DFT results

Crystal; Space group; Theory; net magnetic moment μ [Bohr magnetons per atom]
InPF6; R-3; r²SCAN; 0.00
MoTeSe; P-6m2; r²SCAN+rVV10; 0.00
Pt6SnBi; Cmcm; GGA-PBEsol; 0.00
SnSb2I2; P-3m1; r²SCAN+rVV10; 0.00
LaW2SbO9; C2/c; r²SCAN; 0.00
Bi8Ge6O23(O2); P1; HSE; 0.00
LiP3; P21/m; r²SCAN+rVV10; 0.00
tantalum iron gallium arsenide Ta2Fe3GaAs; R3m; r²SCAN; 0.00
KBaHfWO5N; Imm2; r²SCAN; 0.00
silver scandium zirconium telluride AgScZr2Te6; P-31m; r²SCAN; 0.00
bismuth selenide Bi10Se3; R-3m; r²SCAN+D4; 0.00
TiCr4As3S; C2/m; GGA-PBEsol; 0.00